Computed values

- tetragonal VW₄B₃ [I4/mcm, no. 140], partner: Cu(001): PBEsol work of adhesion to Cu(001) by PBEsol 4.40 J/m²